formula & symmetry & theory & ω$_p$,mid/ω$_p$,min \\
\hline
Ti28Al16N17 & P3m1 & r²SCAN & 12.5 \\